When BaSrZn2O4 in Pmn2_1 is calculated with r2SCAN meta-GGA, the average distance d_avg from Ba to the 7 nearest atoms is 2.770 Å.